Calculated properties

Within rev-vdW-DF2 with spin-orbit coupling, an antiparallel bilayer of PtS2 on H-MoTe2 in AbA CbA stacking (sites lettered from the bottom, anions in capitals, strained to a common lattice) (remark: not checked against measurements) is found to have a VBM at K relative to the vacuum level above of -5.389 eV, a layer 1 contribution to the VBM (layers counted from the bottom) of 97 %, a layer 2 contribution to the VBM (layers counted from the bottom) of 3 %, a vacuum-aligned CBM (top-side vacuum, 0.50 of the way from Γ to M) of -4.791 eV, a contribution of layer 1 from the bottom to the conduction band minimum of 16 % and a contribution of layer 2 from the bottom to the conduction band minimum of 84 %.
Within a collision-limit estimate on ωB97M-V//PBE0-D3(BJ), the gas-phase reaction GaMe2(SiCl3) → GaMe2 + SiCl3 (remark: not checked against measurements) is found to have an upper-limit estimate of log10(k_∞ / s⁻¹) at T = 200 °C of -15.4, an upper-limit estimate of log10(k_∞ / s⁻¹) at T = 300 °C of -9.5 and an upper-limit estimate of log10(k_∞ / s⁻¹) at T = 400 °C of -5.4.
Within B3LYP-D4/C-PCM, aqueous GaCl2(H2O)-PH2 (before any attack on the bond shown by the dash) is found to have a Ga-P bond distance (bond to the leaving group) of 2.327 Å.
Within HSE06 on r2SCAN geometries, an O atom (bonded to 3 In at 2.02 to 2.15 Å) in amorphous phase of In-Ga-Zn-O with 5:1:3 cation stoichiometry (defect-free, quenched sample 3) (remark: such values missed their lab check; a learned potential made the glass) is found to have a nuclear quadrupole coupling constant C_Q of ¹⁷O of 5.08 MHz.
Within optB88-vdW//rev-vdW-DF2, the dissociation of adsorbed CH2C(N)NH2 into adsorbed CH2C(N)NH and H on the Ni/Si-terminated NiSi(111) surface (remark: not checked against measurements) is found to have a reaction energy with each species adsorbed separately of -0.41 eV.
Mg interstitial migration in corundum (aluminum oxide) (path: the lowest for long-range travel, charge +2) was studied in r2SCAN meta-GGA (remark: not checked against measurements), where its ΔP_min, lowest principal value of the transition-state elastic dipole tensor less the orientational average of the ground-state one (P > 0 for expansion) equals 5.8 eV, its intermediate principal component of the activation elastic dipole, saddle point minus orientation-averaged ground state (positive if it expands the crystal) equals 10.2 eV and its largest principal value of the saddle-point elastic dipole tensor relative to the orientationally averaged ground-state dipole tensor (positive for lattice expansion) equals 31.4 eV.
the gas-phase dissociative electron attachment e⁻ + GeBrI2 → GeBrI⁻ + I was studied in CCSD(T)//ωB97X-D3(BJ) (remark: not checked against measurements), where its 0 K thermochemical threshold energy equals -0.87 eV.
An O atom (bonded to 4 In; 3.43 Å from the defect) at an O vacancy (charge +2; the missing O was bonded to 4 In; nearest metals In at 2.0 Å, In at 2.4 Å, In at 2.5 Å, In at 2.7 Å and In at 3.2 Å) in amorphous In2O3 was studied in HSE06 on r2SCAN geometries (remark: such values missed their lab check; a learned potential made the glass; includes a lasting rearrangement of the glass), where its nuclear quadrupole coupling constant C_Q of ¹⁷O equals -2.44 MHz.
Within ωB97M-V//ωB97X-D3(BJ), the gas-phase dissociation AuMe3(PMe3)⁺ → AuMe2(PMe3) + CH3⁺ (remark: not checked against measurements) is found to have a dissociation energy D_0 of 4.69 eV.
the hcp Ru(0001) / 4 atomic planes of bcc Ta(110) / CsCl-type NiAl(110) junction (listed from the bottom up, matched at 15:12:8 surface cells, strained by up to 2.5%, each crystal's close-packed rows turned from the last one's by 4° then 4°) was studied in r2SCAN meta-GGA (remark: an idealized interface), where its interlayer spacing at the bottom Ru/Ta interface equals 2.29 Å and its Ru–Ta distance of closest approach between the Ta interlayer and the Ru beneath it equals 2.58 Å.
Within PBEsol + Landauer transport, the Al-terminated θ-CuAl2(110)/Al2-terminated θ-CuAl2(110) interface with 11.5 × 10¹⁴ Cl atoms/cm² (listed from the bottom up, close-packed rows parallel) (remark: the same calculation in r2SCAN missed its lab check on sharp joins of pure metals; an idealized interface; may not be converged; tunneling, so only an order of magnitude; a lower structure may exist) is found to have a Sharvin-corrected specific resistance of 1520 fΩ m², a 1 − T̄ (T̄ = mean electron transmission probability) of 99.9 % and an area-normalized Landauer conductance of 0.0006596 ×10¹⁵ S/m².
Within scalar-relativistic Hartree-Fock, an isolated pair of neutral Ne and Ti atoms (lowest electronic state found, classical scattering by the repulsive part of the potential, by centre-of-mass energy) (remark: not checked against measurements) is found to have an elastic momentum-transfer cross section Q_m at 100 eV of 2.61 Å², an elastic momentum-transfer cross section Q_m at 300 eV of 1.37 Å², an elastic momentum-transfer cross section Q_m at 1000 eV of 0.657 Å² and an elastic momentum-transfer cross section Q_m at 3000 eV of 0.278 Å².
interstitial H near the pseudomorphic Al0.25Ga0.75As/GaAs(001) interface (5.6 Å into the Al0.25Ga0.75As from interface 1, bonded to 1 As + 1 Ga at charge +1, bonded to 1 Al at charge -1) was studied in r2SCAN meta-GGA (remark: one site in one model; the same calculation in HSE06 missed its lab check), where its effective correlation energy U (negative for negative-U behavior), charge state 0 equals -0.86 eV.
the dissociation of adsorbed Ti(NH3)I4 into adsorbed Ti(NH3)I3 and I on the N/Ti-terminated TiN(100) surface was studied in RPBE//rev-vdW-DF2, where its intrinsic activation energy of the surface step, from the adsorbed reactant equals 0.44 eV.
Within a mean-field microkinetic model on r2SCAN+rVV10//rev-vdW-DF2 (worse than guessing on published processes), thermal ALD of CoAl on Al/Co-terminated CoAl(110) from CoCp2, then Al(N(CH3)2)3, then H2 (doses: 10 Pa for 2 s then 100 Pa for 10 s then 100 Pa for 10 s, with 5 s purges) (remark: this model missed its lab check; the model has no sink for the precursor's carbon, so any that stays limits growth; the slab's lower magnetic state isn't used; self-limited growth, off the film's composition) is found to have a net per-cycle Al growth at 400 °C of 0.058 atoms/nm² and a net per-cycle Co growth at 400 °C of 2.0 atoms/nm².
gaseous MoCl(NH2)4 was studied in PBE0-D3(BJ), where its r(Mo-Cl) between the central atom and the ligand equals 2.374 Å, its shortest Mo–N bond distance between the central atom and a ligand equals 1.903 Å, its max. Mo-N bond length (central atom to ligand) equals 1.946 Å, its IAO charge on the central Mo equals 1.51 e and its q_Bader(Mo), central atom equals 2.32 e.